| formula | space group | theory | average volume per atom [Å³ per atom] |
|---|---|---|---|
| CS₃Sc₄ | Cmmm, orthorhombic | DFT (r2SCAN) | 16.6 |
| BaSr2Mg3O6 | C2 | WC | 15.9 |